DFT results

## amorphous SiO2 dried to 1.4 free OH per nm², with strained Si atoms exposed, tricarbonyl(trimethylenemethane)ruthenium adsorbed on a full inhibitor layer of aniline (bound by aniline → C6H6N* + H*; 1.4 per nm²), lateral cell area: 1.45 nm²
optB88-vdW//r²SCAN+rVV10 results
remark: not checked against measurements; one patch of a glass that a learned potential made; the slab has a lower form
molecular ΔE_ads (negative for binding): -0.86 eV

## gas-phase dissociative ionization e⁻ + ZnHMe → ZnH⁺ + CH3 + 2 e⁻
ωB97M-V//ωB97X-D3(BJ) results
remark: not checked against measurements
thermochemical threshold E_th(0 K): 10.97 eV

## Sn substituting for one W atom at a depth of 3.1 Å in Si-terminated tetragonal WSi2(112)
r²SCAN+rVV10 on rescaled rev-vdW-DF2 geometries results
remark: the same calculation in rev-vdW-DF2 missed its lab check on pure metals; metastable, as a structure with a displaced host atom lies lower
substitution energy E_sub (Sn from solid α-Sn, W to solid W): 4.22 eV
energy change on moving the impurity to this site from an equivalent site 5.1 Å below the surface: -0.71 eV

## polar orthorhombic ZrO2 (space group 29) with a cation-site Ce fraction of 6.25%, (111) thin film, in-plane biaxial strain -2%, one Zr30Ce2O64 quasirandom supercell, homogeneous ferroelectric switching along the Pbcm path in which O²⁻ penetrates the cation planes
DFT-r2SCAN results
remark: the same calculation in r2SCAN+rVV10 missed its lab check; real films switch at far lower fields
intrinsic coercive field from max. dE/dP along the path, forward switching: 13.7 MV/cm
intrinsic coercive field from the maximum slope of the switching path, backward: 13.1 MV/cm

## Y-doped, O-deficient tetragonal ZrO2 (P42/nmc) with Y on 12.5% of cation sites and compensating vacancies on 3.12% of O sites, lattice-matched to the polar phase's (001) plane under +2% biaxial strain, own minimum-energy orientation, cation disorder from a single Zr28Y4O62 SQS
DFT-PBEsol results
remark: not checked against measurements; the tetragonal cell is distorted, and is tetragonal only on average
shortest lattice parameter of the pseudocubic cell: 5.071 Å
length of the middle pseudocubic axis: 5.191 Å
longest pseudocubic lattice parameter: 5.374 Å

## ordered Sc0.125Al0.875N (space group Cm, #8), Ta on the Al site (Ta_Al), ordered alloy, Wyckoff position 2a, coordinated by 4 N at an average distance of 1.91 Å
DD-RSH-CAM results
remark: spin-orbit coupling matters here, and is left out; less sure for a partly filled d or f shell; a charge may not be stable
(−1/−2) charge transition level above the VBM: 5.91 eV
(−1/−2) charge transition level below the CBM: 0.11 eV

## gaseous RhI⁻, doublet, anion of: rhodium monoiodide
B2GP-PLYP-D3(BJ)//ωB97X-D3(BJ) results
electronic energy of the quartet relative to the doublet: 0.26 eV

## gas-phase reaction Mo(CO)5(OH2) → Mo(CO)5 + H2O
a collision-limit estimate on r²SCAN-D4//PBE0-D3(BJ) results
remark: not checked against measurements
maximum possible log10 k∞ at 200 °C, k∞ in s⁻¹: 7.5
maximum possible log10 k∞ at 300 °C, k∞ in s⁻¹: 9.0
maximum possible log10 k∞ at 400 °C, k∞ in s⁻¹: 10.1

## an interstitial O2 molecule in amorphous In-Ga-Zn oxide (In:Ga:Zn = 4:1:1), at a site beside a void where it rests at charge 0 as a triplet O2 molecule, with O bonded to no metal, and O bonded to no metal, Fermi level at the conduction band minimum, against O2 gas
HISS results
remark: a learned potential made the glass; not checked against measurements, and a related check on crystals missed; without dispersion; one site in one model
defect formation energy, q = 0: 0.61 eV
defect formation energy, q = -1: -0.49 eV
defect formation energy, q = -2: -0.78 eV

## polar orthorhombic ZrO2 (space group 29) with a cation-site Ti fraction of 6.25%, (111) film, -2% biaxial strain, one Zr30Ti2O64 SQS
r²SCAN+rVV10 results
remark: not checked against measurements
a: 5.214 Å
b lattice parameter: 5.003 Å
lattice parameter c: 5.031 Å

## Si–H bond cleavage by H2O in the SiH(GeH3)2–H cluster model of SiGe in aqueous solution, 3 additional explicit water molecules, pure water, direct pathway without an adduct
ωB97M-V/SMD//B3LYP-D4 results
remark: this method missed its lab check
Gibbs free energy of association of the separated reactants into the reactant complex at 25 °C: 19.3 kJ/mol
activation free energy ΔG‡ for Si–H scission with Si–O bond formation and 4 H transfers at 25 °C (referenced to infinitely separated reactants): 132.7 kJ/mol
Gibbs free energy of the product complex relative to the separated reactants at 25 °C: -29.4 kJ/mol

## InGaZnO4 with an amorphous structure, O atom (neighbours Zn at 1.87 Å (which has 4 O), In at 2.08 Å (5 O), In at 2.16 Å (6 O), Zn at 2.32 Å (4 O); 2.36 Å from the defect) at an O vacancy holding two H (charge +1; as two H on metals; the missing O was bonded to 2 In, 1 Ga and 1 Zn; nearest metals Ga at 2.1 Å, In at 2.2 Å, Zn at 2.3 Å, In at 2.5 Å and Zn at 3.2 Å)
LAK on r²SCAN geometries results
remark: a learned potential made the glass; the structure isn't a minimum in HSE06; this form is never the stable one in HSE06
s-like net spin within the atom's PAW radius: 0.007 electrons
p component of the local spin magnetization in the PAW sphere: 0.166 electrons

## MFM capacitor at V = 0 (film: Pca21 Hf0.5Zr0.5O2 (001), both electrodes: TiN (111) with Ti termination), 8 cation planes thick, ordered alloy, rock-salt TiN strained to fit the film, abrupt single-domain model, polarization counted from cubic fluorite, with Ti in place of all the outermost cations at its top interface
RPBE on r²SCAN+rVV10 geometries results
remark: not checked against measurements; sensitive to spin; such voltages were far off in lab checks, mostly with the wrong sign
built-in bias from the top-minus-bottom electron barrier difference at zero electric displacement: 0.31 V

## layered hexagonal (held flat) Al0.83Sc0.17N with compensating vacancies on 2.08% of the cation sites and compensating vacancies on 2.08% of the N sites, unstressed, disorder represented by a single Al39Sc8N47 quasirandom cell
r²SCAN+rVV10 results
ECN(Al): 4.4
mean bond length around Al: 1.946 Å
ECN(Sc): 4.7
mean bond length around Sc: 2.094 Å
ECN(N): 4.4
mean bond length around N: 1.964 Å

## acid dissociation [Ir(OH)2(H2O)4]⁺ ⇌ [Ir(OH)3(H2O)3] + H⁺ in water
DLPNO-CCSD(T)/CBS//B3LYP-D4 plus ωB97M-V/SMD solvation with no outer waters and a literature proton hydration energy results
remark: the same calculation in ωB97M-V/SMD missed its lab check; the method's mean absolute error on like measurements is 4.4 log units
negative base-10 logarithm of the acid dissociation constant at 25 °C: 6.3

## electron-impact ion-pair formation from gas-phase GeCl2 giving GeCl⁺ and Cl⁻
CCSD(T)//ωB97X-D3(BJ) results
remark: not checked against measurements
thermochemical threshold E_th(0 K): 7.87 eV

## Zn on W's site in free-standing monolayer 2H-WS2
dielectric-dependent range-separated hybrid r²SCAN results
q_max (stable charge states): 1 e
most negative stable charge state: -2 e

## Σ9 (221)[1-10] symmetric tilt grain boundary in bcc Ta
DFT-PBEsol results
remark: not checked against measurements; the work of separation may be too high; may not be converged; may depend on the cell's size
work of separation, W_sep: 4.48 J/m2

## decomposition of adsorbed Al(Me-amd)(C2H5) to adsorbed Al(Me-amd) and C2H5 fragments on the Al/Ni termination of NiAl(110), Me-amd: N,N'-dimethylacetamidinate
rev-vdW-DF2 results
Al-C bond length in the transition state (breaking bond): 2.70 Å
ν_imag of the transition state (magnitude, slab frozen): 108 cm^-1
net atomic Bader charges summed over the adsorbate in the transition state: 0.38 e
zero-point vibrational energy correction to the forward reaction barrier: -0.03 eV

## tetragonal (P42/nmc) HfO2 doped with 6.25 at.% Sn (cation basis), lattice-matched to the polar phase's (111) plane under 0% biaxial strain, own minimum-energy orientation, cation disorder from a single Hf30Sn2O64 SQS
r²SCAN+rVV10 results
remark: the tetragonal cell is distorted, and is tetragonal only on average
average Born effective charge of Sn: 4.36 e
average Born effective charge of Hf: 5.22 e
average Born effective charge of O: -2.58 e

## titanium carbide (space group Fm-3m, #225), randomly placed H atoms on C sites, 5.8 defects per 100 lattice sites, i.e. 12% of the C sublattice
DFT-PBEsol results
typical nearest-neighbour H–H separation: 3.06 Å
typical d_NN(H→C): 2.96 Å
typical d_NN(H→Ti): 2.09 Å
typical nearest-neighbour C–C separation: 3.02 Å
typical d_NN(C→Ti): 2.06 Å
typical nearest-neighbour Ti–Ti separation: 2.96 Å

## a-In–Ga–Zn–O with cation ratio In:Ga:Zn = 3:1:1, In atom (bonded to 5 O; 3.94 Å from the defect) at an O vacancy holding one H (charge +1; as H on metal; the missing O was bonded to 2 In and 1 Ga; nearest metals Ga at 1.6 Å, In at 2.2 Å, In at 2.6 Å, In at 3.2 Å and In at 3.6 Å)
DFT-r2SCAN results
remark: such values missed their lab check, which had only other elements; a learned potential made the glass
indium-115 quadrupolar coupling C_Q: 230 MHz
electric field gradient asymmetry parameter: 0.50

## amorphous In-Ga mixed oxide with a molar In-to-Ga ratio of 3:1, O atom (bonded to 3 In and 1 Ga at 2.10 to 2.19 Å), quenched sample no. 4, free of defects
LAK on r²SCAN geometries results
remark: such values missed their lab check; a learned potential made the glass
electric quadrupole coupling constant C_Q of the O-17 nucleus: -1.33 MHz

## aqueous cleavage of the Si-H bond of Si(OSiH3)(SiH3)2-H (a cluster model of silicon's native oxide) by F⁻, associative pathway, 3 additional explicit waters, etchant concentration 1 mol/L
ωB97M-V/SMD//B3LYP-D4 results
remark: this method missed its lab check
Gibbs free energy of association of the separated reactants into the reactant complex at 25 °C: 18.7 kJ/mol
Gibbs free energy of the intermediate (adduct) relative to the separated reactants at 25 °C: 25.8 kJ/mol
Gibbs free energy of TS2 (Si–H bond cleavage with H transfer) relative to the separated reactants at 25 °C: 88.5 kJ/mol
Gibbs free energy of the product complex relative to the separated reactants at 25 °C: -48.4 kJ/mol